Simulation summary

formula; space group; system; functional; minimum H-Cu distance [angstrom]
Cu; Fm-3m; F_Cu-H_i pair, 108-atom host supercell, defects separated by 2.40 Å, no host atom adjacent to both, 5 copper atoms next to the hydrogen; r2SCAN; 1.78